Ga3AlPAs3 (R3m) by PBEsol → m$_{h}$* (harmonic average over directions) 0.136 m₀
W2Mo2S7Se (Pm), -3% uniaxial strain along [010] by GFN1-xTB (tight binding) → m$_{h}$* (harmonic average over directions) 0.975 m₀, E$_{strained}$ − E$_{unstrained}$ 9.052 meV atom⁻¹, uniaxial stress σ (positive in tension) -5.711 GPa
WMo3S8 (Pmm2) by PBE+D3(BJ) → m$_{h}$* (harmonic average over directions) 0.699 m₀, G$_{H}$ 45.96 GPa, Young's modulus (Voigt–Reuss–Hill average) 110.7 GPa, ν (Hill average) 0.204
Sr2ZrSnO6 (I4/m), +2.25% biaxial strain in the (001) plane by r2SCAN (remark: doubtful) → m$_{h}$* (harmonic average over directions) 2.076 m₀, E$_{strained}$ − E$_{unstrained}$ 11.67 meV atom⁻¹
WS$_{3}$ (P$\bar{4}$2$_{1}$m, #113) by LDA → m$_{h}$* (harmonic average over directions) 0.638 m₀
Al7P2As5 (R3m), +0.5% biaxial strain in the (0001) plane by PBE → m$_{h}$* (harmonic average over directions) 0.266 m₀
TiSiO$_{4}$ (P2, #3), +1.5% isotropic strain within the (100) plane by PBEsol (remark: doubtful) → m$_{h}$* (harmonic average over directions) 2.586 m₀
Cu$_{2}$InAlO$_{4}$ (P$\bar{3}$m1, #164) by PBE+U (remark: doubtful) → m$_{h}$* (harmonic average over directions) 2.095 m₀
MgCdPb$_{2}$O$_{4}$ (Pm, #6), +3.6% shear deformation between [001] and [010] by PBE (remark: doubtful) → m$_{h}$* (harmonic average over directions) 2.747 m₀
Sb2OTe2, sheet, +1.5% biaxial strain in its plane by PBE+D3(BJ) → m$_{h}$* (harmonic average over directions) 0.486 m₀
PbLa$_{2}$TiO$_{6}$ (R32, #155), at 6 GPa by r²SCAN+rVV10 → m$_{h}$* (harmonic average over directions) 1.823 m₀
ordered Ga$_{0.5}$Al$_{0.5}$N (P3m1, #156), under biaxial strain of +1% in the (0001) plane, other dimensions fixed by r2SCAN → m$_{h}$* (harmonic average over directions) 1.550 m₀
Suzuki phase Li$_{6}$MgF$_{8}$, -1% isotropic strain within the (110) plane by PBEsol+D3 (remark: doubtful) → m$_{h}$* (harmonic average over directions) 2.774 m₀
SrTiO$_{3}$ (Imma, #74) by PBEsol (remark: doubtful) → m$_{h}$* (harmonic average over directions) 1.471 m₀
Rh2O3(III)-type In$_{2}$O$_{3}$, +1.5% isotropic strain within the (001) plane by PBE (remark: doubtful) → m$_{h}$* (harmonic average over directions) 1.588 m₀
K2NaAlF6 (Fm-3m) by PBEsol (remark: doubtful) → m$_{h}$* (harmonic average over directions) 3.760 m₀
Ba2ZrTiO6 (P4/mmm) by optB88-vdW (remark: doubtful) → m$_{h}$* (harmonic average over directions) 1.293 m₀
ordered Mg$_{0.25}$Zn$_{0.75}$S (Pm, #6) by PBE → m$_{h}$* (harmonic average over directions) 0.456 m₀
orthorhombic tridymite (SiO$_{2}$) (C222$_{1}$, #20), under biaxial strain of +3% in the (100) plane, other dimensions fixed by PBE (remark: doubtful) → m$_{h}$* (harmonic average over directions) 1.984 m₀
SrZnOTe (Cmcm, #63) by PBE → m$_{h}$* (harmonic average over directions) 0.246 m₀
InB$_{2}$N$_{2}$P (Cm, #8) by PW91 (remark: doubtful) → m$_{h}$* (harmonic average over directions) 0.558 m₀
SeO$_{2}$ (P4$_{1}$2$_{1}$2, #92) by optB88-vdW → m$_{h}$* (harmonic average over directions) 9.032 m₀
Pb$_{4}$SSe$_{2}$Te (C2/m, #12), uniaxially strained by +1% along [010] by PBE → m$_{h}$* (harmonic average over directions) 0.117 m₀, E$_{strained}$ − E$_{unstrained}$ 0.514 meV atom⁻¹, uniaxial stress σ (positive in tension) 0.536 GPa
ordered Ge$_{0.4}$Si$_{0.6}$ (R3m, #160) by LDA → m$_{h}$* (harmonic average over directions) 0.139 m₀
GaBNAs (P$\bar{6}$m2, #187) by r²SCAN+D3(BJ) (remark: doubtful: the gap is so narrow that the bands may be inverted) → m$_{h}$* (harmonic average over directions) 0.111 m₀
NaBiTi$_{2}$O$_{6}$ (C2/m, #12), +2% isotropic strain within the (100) plane by LDA (remark: doubtful) → m$_{h}$* (harmonic average over directions) 1.246 m₀
CaCdZn$_{2}$O$_{4}$ (Amm2, #38), +1.5% isotropic strain within the (010) plane by r2SCAN → m$_{h}$* (harmonic average over directions) 0.743 m₀
In$_{2}$GaAlSb$_{4}$ (Cm, #8) by r²SCAN+D3(BJ) → m$_{h}$* (harmonic average over directions) 0.071 m₀
SnO$_{2}$ (P6$_{2}$22, #180) by PBE (remark: doubtful) → m$_{h}$* (harmonic average over directions) 6.423 m₀
CaCN$_{2}$ (R$\bar{3}$m, #166), +3% shear deformation between [0001] and [1$\bar{1}$00] by LDA → m$_{h}$* (harmonic average over directions) 0.750 m₀, E$_{strained}$ − E$_{unstrained}$ -0.011 meV atom⁻¹, τ 0.005 GPa
KBiHf$_{2}$O$_{6}$ (Amm2, #38), at 5 GPa by r2SCAN → m$_{h}$* (harmonic average over directions) 1.708 m₀
SnSiO4 (Pnc2) by PBEsol → m$_{h}$* (harmonic average over directions) 1.887 m₀, G$_{H}$ 89.89 GPa, Young's modulus (Voigt–Reuss–Hill average) 237.1 GPa, ν (Hill average) 0.319, longitudinal wave velocity of the polycrystalline aggregate 7.532 km s⁻¹